Calculated properties

Task: estimate the MACE-MPA-0+D3(BJ) (machine-learned potential) result for PbCuF₆ (space group No. 2) (shear strain of +1.5% between the [001] and [100] directions).
Answer: strain energy E_s 0.440 meV atom⁻¹ and shear stress σ_s 0.660 GPa

Task: estimate the DFT-LDA result for V₂WHfO₈ (space group No. 65) ((001)-layered antiferromagnetic order) (remark: doubtful).
Answer: N(E) within ~0.4 eV of E_F 0.682 states/eV per atom

Task: estimate the PW91 result for cubic CsO4Cl (space group F-43m) (+2.4% biaxial strain in the (001) plane).
Answer: lowest Γ-point phonon frequency excluding acoustic modes (imaginary reported as negative) 36.46 cm⁻¹

Q: What does PET-MAD-S 1.6 (machine-learned potential) give for Ti₂PbBaO₆ (space group No. 44) (-1.5% equibiaxial strain in (001))?
A: The strain energy E_s is 5.891 meV atom⁻¹ and the mean in-plane stress (negative in compression) is -5.071 GPa.

Task: estimate the DFT-LDA result for AlBN₂ (space group No. 160) ([0001] axis strained uniaxially by +0.5%) (remark: doubtful).
Answer: harmonic mean of the directional hole effective masses 0.722 mₑ

Q: What does GGA-PBEsol give for NbScSr₂O₆ (space group No. 38) (+1.5% equibiaxial strain in (010)) (remark: doubtful)?
A: The harmonic mean of the directional hole effective masses is 1.481 mₑ.

Task: estimate the GGA-PBEsol result for a free-standing 2D crystal of GST-124 (GeSb₂Te₄).
Answer: mean in-plane stiffness (2D Young's modulus) 88.99 N/m

Q: What does Stillinger-Weber (force field) give for CdZnSe2 (space group R3m) (+1% biaxial strain in the (0001) plane)?
A: The volume is 25 A^3/atom.